Q: What does DFT (r2SCAN) give for InHgO [P4/mmm]?
A: The D(E) averaged from about 0.2 eV below to about 0.2 eV above E_F is 0.341 states/eV per atom and the mean Fermi speed is 7.855 10⁵ m/s.

Task: estimate the DFT (LDA) result for Hg3Te2S [P-3m1] (remark: doubtful).
Answer: D(E) averaged from about 0.2 eV below to about 0.2 eV above E_F 0.479 states/eV per atom

Q: What does DFT (PBE) give for hexagonal Li2 Pb1 Si1 [P6_3/mmc, #194] (at 2 GPa) (remark: doubtful)?
A: The D(E) averaged from about 0.2 eV below to about 0.2 eV above E_F is 0.358 states/eV per atom.

Task: estimate the DFT (PBEsol) result for tetragonal Li1 Tl1 Zn2 [I4/mmm, #139].
Answer: D(E) averaged from about 0.2 eV below to about 0.2 eV above E_F 0.323 states/eV per atom and mean Fermi speed 10.92 10⁵ m/s

Task: estimate the PBE+D3(BJ) result for trigonal Hf1 Te2 [P-3m1, #164] (at 6 GPa).
Answer: D(E) averaged from about 0.2 eV below to about 0.2 eV above E_F 0.328 states/eV per atom, mean Fermi speed 6.431 10⁵ m/s, isotropically averaged Drude plasma energy 4.009 eV, ab-plane unscreened plasma frequency 4.552 eV, free-carrier plasma energy in the c direction 2.604 eV and directionally averaged resistivity–mean free path product 21.63 10⁻¹⁶ Ω m²

Q: What does SCAN give for tetragonal N2 Ti1 Zr1 [P4/mmm, #123] (+1% biaxial strain in the (110) plane, other dimensions held)?
A: The D(E) averaged from about 0.2 eV below to about 0.2 eV above E_F is 0.410 states/eV per atom and the mean Fermi speed is 7.444 10⁵ m/s.

Q: What does optB88-vdW give for tetragonal Co2 Fe2 N1 [P4/mmm, #123] (at 5 GPa)?
A: The D(E) averaged from about 0.2 eV below to about 0.2 eV above E_F is 1.002 states/eV per atom, the spin polarisation near the Fermi level is -24.12 % and the largest single-site spin moment (m_max) is 2.216 μ_B.

Q: What does rVV10 give for hcp Ag [P63/mmc] (+0.75% biaxial strain in the (11-20) plane)?
A: The D(E) averaged from about 0.2 eV below to about 0.2 eV above E_F is 0.294 states/eV per atom, the mean Fermi speed is 13.27 10⁵ m/s, the strain energy per atom is 0.948 meV/atom and the average in-plane stress (tensile positive) is 1.047 GPa.

Task: estimate the DFT (r2SCAN) result for B2 YAu [Pm-3m].
Answer: D(E) averaged from about 0.2 eV below to about 0.2 eV above E_F 0.525 states/eV per atom and mean Fermi speed 6.923 10⁵ m/s

Q: What does DFT (PBE) give for a 2D sheet of Mo1 Pt1 S4?
A: The D(E) averaged from about 0.2 eV below to about 0.2 eV above E_F is 0.785 states/eV per atom.

Task: estimate the SCAN result for tetragonal Nb1 O6 Ru1 Sr2 [P4/mmm, #123].
Answer: D(E) averaged from about 0.2 eV below to about 0.2 eV above E_F 0.184 states/eV per atom and largest single-site spin moment (m_max) 0.878 μ_B

Experiment gives Rh (Fm-3m) a melting point of 2236 K (cubic).
Task: estimate the DFT (r2SCAN) result for Rh.
Answer: D(E) averaged from about 0.2 eV below to about 0.2 eV above E_F 1.264 states/eV per atom, mean Fermi speed 6.303 10⁵ m/s and temperature of fusion (T_fus) 1923 K

Q: What does TPSS give for WSi2 [Fm-3m]?
A: The D(E) averaged from about 0.2 eV below to about 0.2 eV above E_F is 0.829 states/eV per atom.

Q: What does DFT (PBE) give for tetragonal Co1 Ni1 Si2 [P4/mmm, #123] (-2.4% biaxial strain in the (100) plane)?
A: The D(E) averaged from about 0.2 eV below to about 0.2 eV above E_F is 0.548 states/eV per atom.

Task: estimate the WC result for tetragonal Nb1 Ni3 [I4/mmm, #139] (on the lattice of VNi3).
Answer: D(E) averaged from about 0.2 eV below to about 0.2 eV above E_F 0.391 states/eV per atom, mean Fermi speed 4.259 10⁵ m/s and largest single-site spin moment (m_max) 0.000 μ_B

In experiments on Mn (α, complex cubic, I-43m), the Young's modulus is 200 GPa. In experiments on Mn (α, cubic, I-43m), the shear modulus is 78 GPa.
Task: estimate the DFT (PBE) result for Mn [Fm-3m].
Answer: D(E) averaged from about 0.2 eV below to about 0.2 eV above E_F 1.496 states/eV per atom, mean Fermi speed 3.956 10⁵ m/s, Hill-averaged shear modulus G_H 130.9 GPa, Young's modulus E in the Hill approximation 340.2 GPa, elastic modulus C11 390.7 GPa and elastic modulus C12 227.6 GPa

Task: estimate the WC result for tetragonal Cu1 Ga1 Si1 [P4/nmm, #129] (-4.5% biaxial strain in the (001) plane).
Answer: D(E) averaged from about 0.2 eV below to about 0.2 eV above E_F 0.302 states/eV per atom

Q: What does DFT (PBE) give for ReMoO6 [P4/mmm]?
A: The D(E) averaged from about 0.2 eV below to about 0.2 eV above E_F is 0.159 states/eV per atom.

Q: What does DFT (PBEsol) give for rhombohedral As1 Cu1 Te2 [R-3m, #166]?
A: The D(E) averaged from about 0.2 eV below to about 0.2 eV above E_F is 0.376 states/eV per atom.

Q: What does DFT (PBE) give for rhombohedral Ge1 Si3 Sn4 [R3m, #160] (+0.5% biaxial strain in the (0001) plane)?
A: The D(E) averaged from about 0.2 eV below to about 0.2 eV above E_F is 0.151 states/eV per atom.

Task: estimate the DFT (PBE) result for Ba2AsVO6 [P4/mmm] (on the lattice of Ba2SbVO6).
Answer: D(E) averaged from about 0.2 eV below to about 0.2 eV above E_F 0.154 states/eV per atom, spin polarisation near the Fermi level 6.73 % and largest single-site spin moment (m_max) 0.094 μ_B

Q: What does DFT (PBE) give for a 2D sheet of Hf1 Te6 Ti1?
A: The D(E) averaged from about 0.2 eV below to about 0.2 eV above E_F is 0.375 states/eV per atom.

Task: estimate the revPBE result for hexagonal C1 Tl1 Zr2 [P6_3/mmc, #194].
Answer: D(E) averaged from about 0.2 eV below to about 0.2 eV above E_F 0.310 states/eV per atom

Task: estimate the LDA (VWN) result for Hf3ZrC3N [Pmmm].
Answer: D(E) averaged from about 0.2 eV below to about 0.2 eV above E_F 0.188 states/eV per atom

Task: estimate the DFT (LDA) result for rhombohedral C1 N1 Ta1 W1 [R3m, #160].
Answer: D(E) averaged from about 0.2 eV below to about 0.2 eV above E_F 0.320 states/eV per atom and mean Fermi speed 6.692 10⁵ m/s

Task: estimate the DFT (PBEsol) result for orthorhombic Co1 Pd1 Si2 [Pmm2, #25] (on the lattice of CoNiSi2).
Answer: D(E) averaged from about 0.2 eV below to about 0.2 eV above E_F 0.377 states/eV per atom, mean Fermi speed 3.985 10⁵ m/s, spin polarisation near the Fermi level -27.09 % and largest single-site spin moment (m_max) 0.269 μ_B

Task: estimate the DFT (PBE) result for trigonal Co1 Ni1 Ru1 Si6 [P3m1, #156] (+0.75% biaxial strain in the (0001) plane).
Answer: D(E) averaged from about 0.2 eV below to about 0.2 eV above E_F 0.382 states/eV per atom, strain energy per atom 1.062 meV/atom and average in-plane stress (tensile positive) 1.729 GPa

Q: What does WC give for Mn2Co2N [P4/mmm] (+2% biaxial strain in the (110) plane, other dimensions held)?
A: The D(E) averaged from about 0.2 eV below to about 0.2 eV above E_F is 1.222 states/eV per atom, the spin polarisation near the Fermi level is -18.59 % and the largest single-site spin moment (m_max) is 1.959 μ_B.

Q: What does DFT (PBEsol) give for SrAl2NbO6 [R32]?
A: The D(E) averaged from about 0.2 eV below to about 0.2 eV above E_F is 0.495 states/eV per atom.

Task: estimate the DFT (PBEsol) result for tetragonal Co1 Fe2 Pd1 [P4/mmm, #123].
Answer: D(E) averaged from about 0.2 eV below to about 0.2 eV above E_F 0.730 states/eV per atom, mean Fermi speed 3.338 10⁵ m/s, spin polarisation near the Fermi level -59.96 % and largest single-site spin moment (m_max) 2.794 μ_B

Task: estimate the RPBE result for tetragonal Co1 Cu2 Ni1 [P4mm, #99].
Answer: D(E) averaged from about 0.2 eV below to about 0.2 eV above E_F 0.699 states/eV per atom, spin polarisation near the Fermi level -52.71 % and largest single-site spin moment (m_max) 1.633 μ_B

Task: estimate the WC result for hexagonal Mo1 Ni1 [P-6m2, #187].
Answer: D(E) averaged from about 0.2 eV below to about 0.2 eV above E_F 0.971 states/eV per atom and mean Fermi speed 4.391 10⁵ m/s